First-principles data

| crystal | symmetry | theory | result |
|---|---|---|---|
| PdCu9Au2 | P4/mmm | r²SCAN | ε″ (interband, 0.5 eV) 138; ε″ (interband, 0.75 eV) 81; ε″ (interband, 1 eV) 29; ε″ (interband, 1.25 eV) 14; ε″ (interband, 1.5 eV) 11; ε″ (interband, 2 eV) 11 |
| Ca<sub>3</sub>HfPd<sub>4</sub> | P4/mmm | r²SCAN | unscreened Drude plasma frequency ħω_p 4.12 eV; smallest principal Drude plasma energy ħω_p 2.99 eV; lowest plasmon energy ħω_pl 10.72 eV; Q<sub>LSP</sub> (−ε′/ε″) at 633 nm 1.2; solar absorptivity of the opaque material 33 %; T<sub>vis</sub> of a 10 nm film 48 % |
| C<sub>4</sub>CoEu<sub>2</sub>Yb | C2/m | r²SCAN | avg. Bader charge (Eu) 1.39 e; avg. Bader charge (Yb) 1.39 e; avg. Bader charge (Co) -0.31 e; avg. Bader charge (C) -0.97 e |
| F<sub>6</sub>InKNi | P-31c | r²SCAN+U | average Bader volume of K 20.7 Å³; average Bader volume of In 11.4 Å³; average Bader volume of Ni 8.9 Å³; average Bader volume of F 16.4 Å³ |
| CaNbO<sub>6</sub>SrTi | F-43m | r²SCAN+U | plasma energy ħω_p 3.56 eV; r.m.s. Fermi speed 5.24 ×10⁵ m/s; ρ·λ 20.3 ×10⁻¹⁶ Ω m²; transport spin polarization 16 % |
| Au<sub>3</sub>RbTl<sub>4</sub> | P4/mmm | r²SCAN | 4p orbital population per Rb atom (occupied states) 6.0; centre of gravity of the occupied Rb 4p states with respect to the Fermi energy -12.07 eV; 5d orbital population per Au atom (occupied states) 9.7; centre of gravity of the occupied Au 5d states with respect to the Fermi energy -4.25 eV; 6s orbital population per Tl atom (occupied states) 1.6; centre of gravity of the occupied Tl 6s states with respect to the Fermi energy -5.99 eV |
| As<sub>2</sub>Ni<sub>8</sub>P | Immm | r²SCAN | density of states at the Fermi level 0.58 per eV per atom |
| BaSrTi2N4 | P4mm | r²SCAN | in-plane (ab) electron effective mass 0.22 mₑ |
| CeSSe | Immm | r²SCAN | energy above the convex hull 0.0 meV per atom; cohesive energy (E<sub>coh</sub>) 5.17 eV per atom; crystal density 5.52 g/cc |
| Ti2FeNiPt2Al2 | P-4m2 | r²SCAN | density of states at the Fermi level 0.51 per eV per atom |
| RhY<sub>2</sub>Zn<sub>2</sub> | C2/c | r²SCAN | avg. Bader charge (Y) 1.54 e; avg. Bader charge (Rh) -1.81 e; avg. Bader charge (Zn) -0.64 e |
| Y2Pt3P | Fmmm | r²SCAN | N(E<sub>F</sub>) with SOC 0.27 per eV per atom; E<sub>coh</sub> (SOC) 5.77 eV per atom |